{"formula": "cubic BN", "case": "S–vacancy defect pair (S_N–V_N), charge +1, spin 1/2, about Cs symmetry", "xc": "r2SCAN on HSE06 geometries", "remark": "a lower, rearranged state exists", "net spin magnetization summed over all B sites [electrons]": 0.83, "net spin magnetization summed over all N sites [electrons]": 0.16, "net spin magnetization summed over all S sites [electrons]": 0.01}